| formula | space group | case | theory | result |
|---|---|---|---|---|
| Hf3Cu2Ag | Cmm2 | - | r²SCAN+rVV10+SOC | electronic DOS in a window of about ±0.4 eV centered on the Fermi energy 0.502 states/eV per atom |
| MgCdPd3Si | R3m | - | DFT (PBEsol) | electronic DOS in a window of about ±0.4 eV centered on the Fermi energy 0.275 states/eV per atom; maximum zone-centre phonon frequency ω_max of the modelled cell 427.9 cm-1 |
| Sr2Au4ZnAgAl4 | C2/m | - | DFT (r2SCAN) | electronic DOS in a window of about ±0.4 eV centered on the Fermi energy 0.302 states/eV per atom |
| Ca4CuAu3Ga2 | Cm | - | HSE12s | electronic DOS in a window of about ±0.4 eV centered on the Fermi energy 0.387 states/eV per atom; mixing enthalpy with respect to Immm Ca2Cu2Ga and Immm Ca2Au2Ga -11.57 meV atom⁻¹ |
| Fe2NiSi | Imm2 | - | HSE12 | electronic DOS in a window of about ±0.4 eV centered on the Fermi energy 0.121 states/eV per atom; spin polarisation of the electronic states near the Fermi level 84.74 %; largest local magnetic moment (spin contribution) 3.301 μB |
| CdO | P3221 | on the lattice of HgO | r²SCAN+D3(BJ) | electronic DOS in a window of about ±0.4 eV centered on the Fermi energy 0.128 states/eV per atom; maximum zone-centre phonon frequency ω_max of the modelled cell 415.1 cm-1 |
| Hf4TaNbC6 | C2/m | - | HISS | electronic DOS in a window of about ±0.4 eV centered on the Fermi energy 0.174 states/eV per atom |
| In2Ga3BSb6 | Pmm2 | - | DFT (PBEsol) | electronic DOS in a window of about ±0.4 eV centered on the Fermi energy 0.101 states/eV per atom; shear modulus (VRH average) 26.31 GPa; E_Hill 67.72 GPa; Poisson's ratio (Voigt–Reuss–Hill average) 0.287; calculated Vickers hardness (empirical relation) 3.973 GPa; aggregate compressional wave velocity V_P 3.915 km/s |